Calculations on a loss peak (mostly the symmetric N-H stretch of weakly hydrogen-bonded NH2 bonded to Si) in the infrared difference spectrum (after less before, reacting groups only, field normal to the surface, 20 cm-1 line width) of the step N-H* + SiMe3(NMe2) → N-SiMe3* + HNMe2 on (101) facet of SiO2 (α-cristobalite) terminated by NH2 at an areal density of 4.9 nm⁻² (lateral cell size 1.6 nm²) with r²SCAN+rVV10 (remark: not checked against measurements; one of several forms of this termination; the product may have lower forms) yield an IR band strength lost per cell, taken as that of one line with the same peak amplitude of 1.0 km/mol.
With HSE06 on r²SCAN+rVV10 geometries, we obtain for wurtzite GaN with Mg on 4.17% of the cation sites and Hf on 4.17% of the cation sites (stress-free, one quasi-random Ga44Mg2Hf2N48 cell, uniform polarization reversal through the layered hexagonal structure) a calculated bandgap (at the transition state) of 2.68 eV.
With DFT (PBEsol), we obtain for Ta (Im-3m, No. 229) (stretched along [111] with all other stress components relaxed to a constant 4 GPa hydrostatic pressure, stress and strain in excess of their hydrostatic values) (remark: not checked against measurements; in r2SCAN an instability sets in before the peak) a theoretical tensile strength, taken at the first true-stress peak of 32.5 GPa and an engineering strain at the peak of the tensile stress–strain curve of 35 %.
Calculations on an interstitial Mo atom (Mo(i)) in 3C-SiC (F-43m, No. 216) with DD-RSH-CAM (remark: a lower state may be missing; a further charge may be stable; this method missed its lab check) yield a lowest stable charge state q of 0.00 e.
With LAK on r²SCAN geometries, we obtain for an O atom (bonded to 1 In, 1 Ga and 1 Zn; to 2 In and 1 Zn without the defect; 2.68 Å from the defect) at interstitial H (charge -1; as H on metal; nearest metals Zn at 1.9 Å, In at 1.9 Å, Ga at 2.6 Å, In at 2.8 Å and Zn at 2.8 Å) in amorphous In-Ga-Zn oxide (In:Ga:Zn = 1:3:2) (remark: such values missed their lab check; a learned potential made the glass; usually not the lowest form at this charge; includes a lasting rearrangement of the glass) a ¹⁷O C_Q of 5.04 MHz.
Calculations on gaseous PtCl3 (name: platinum trichloride) with binary-encounter-Bethe (BEB) theory on Hartree-Fock orbitals with an ωB97M-V threshold (remark: not checked against measurements; Hartree-Fock's electronic state may differ from DFT's) yield a total cross section for ionization by electron impact at 100 eV of 13.2 Å², a total cross section for ionization by electron impact at 200 eV of 10.5 Å², a total cross section for ionization by electron impact at 500 eV of 6.23 Å² and a total cross section for ionization by electron impact at 1000 eV of 3.79 Å².
Calculations on polar orthorhombic ZrO2 with Te substituting for 6.25% of the cations (zero external stress, single Zr30Te2O64 SQS cell, concerted ferroelectric switching by O migration across the cation layers via Pbcm) with DFT (r2SCAN) (remark: the same calculation in r2SCAN+rVV10 missed its lab check; real films switch at far lower fields) yield a forward intrinsic coercive field (maximum-slope estimate from the switching path) of 15.9 MV/cm and an Ec,int from the path's maximum slope, backward direction of 17.1 MV/cm.
Calculations on single W atom on suspended graphene with one C vacancy and N substituted at all 3 rim sites (at its landing site) with r²SCAN+rVV10 yield a Bader charge on the W atom of 1.43 e, a Hirshfeld-partitioned spin magnetization on W of 1.73 Bohr magnetons, a spin moment of the whole cell (N↑ − N↓) of 1 Bohr magnetons and a shortest W–N distance d_min of 1.90 Å.
Calculations on the reaction HCl(g) → HCl(surface, split or whole) on AlN(10-10), with one NH2 on each top Al and one H on each top N, after adsorbing 4.3 HCl per nm² (lateral cell area of 0.93 nm²) with r²SCAN+rVV10 (remark: not checked against measurements) yield a mean ΔE_rxn from zero up to this coverage of -1.56 eV and a mean reaction energy between 2.2 nm⁻² and this coverage of -1.44 eV.
With ωB97M-V//PBE0-D3(BJ), we obtain for gaseous Rh(C2H4)2Cp a ground-state spin multiplicity of 1.
With HSE06 on r²SCAN geometries, we obtain for an O atom (bonded to 3 In and 1 Zn; 2.98 Å from the defect) at an O vacancy (charge 0; the missing O was bonded to 3 In and 1 Ga; nearest metals In at 2.2 Å, Ga at 2.2 Å, In at 2.4 Å, In at 2.8 Å and In at 3.0 Å) in a-InGaZnO4 at a low density of 5.53 g/cm³ (remark: such values missed their lab check; a learned potential made the glass) a ¹⁷O C_Q of 1.61 MHz.
Calculations on the reaction SiHBr3* → SiBr3* + H* on Si-terminated tetragonal WSi2(112) with RPBE//rev-vdW-DF2 (remark: the reactant is unbound in this method, so this means little) yield an activation barrier relative to the adsorbed reactant of 0.52 eV.